First-principles data

GaAl3O6 (011) (Pna21) by r2SCAN (remark: may be polar) => surface energy 1.52 J/m²
Y4Bi2S9 (C2/m) by HSE06+D3 => theoretical least direct gap 2.81 eV, theoretical band gap with spin-orbit coupling 2.34 eV, density 4.81 g/cm³, energy above competing phases 108 meV/atom
Na2SnGeP2 (001) (Pmn21) by r2SCAN+rVV10 (remark: may be polar) => surface energy 0.85 J/m²
Zn7BeTeSe7 (P3m1) by r2SCAN => volume 22.8 Å³ per atom
LiAl2SbTe2 (I-4m2), (001) surface by r2SCAN+rVV10 (remark: may be polar) => surface energy 0.91 J/m²
HfCuAu (111) (P4/nmm) by r2SCAN => work function 4.02 eV
KTb2I7 (C2/m) by HSE06 (remark: 4f levels left out) => theoretical least direct gap 2.92 eV
W2Re3O2N8H5 (P1) by the RPA on parting layers (on PBEsol's orbitals, with r2SCAN+rVV10's spacing and relaxation) => exfoliation energy by the RPA 99.0 meV/Å²
Y16AlSi11 (P-4) by LDA => density 4.56 g/cm³, energy above competing phases 67 meV/atom, states at Fermi level 0.37 per eV per atom
Ca4Be3(SeO4)F12 (P1) by r2SCAN+rVV10 => bulk modulus 78 GPa
Fe8Ga (C2/m) by r2SCAN => formation energy -0.06 eV per atom
Na2ZnTiS4 (112) (I-4) by r2SCAN => surface energy 0.42 J/m²
Sr7HgO8 (Fm-3m) by r2SCAN => shear modulus 43 GPa, Young's modulus 112 GPa
Zn2GaSbN4 (Pc) by DD-r2SCANH with spin-orbit coupling => theoretical band gap 2.25 eV
AgCuMgSiTe4 (Pc) by r2SCAN+rVV10, without spin-orbit coupling, at 300 K => density-of-states mass of the electrons 0.82 mₑ, density-of-states mass of the holes 0.90 mₑ
NaSr5Ca2MnMo7O32 (P2) by r2SCAN+rVV10 => volume 13.8 Å³ per atom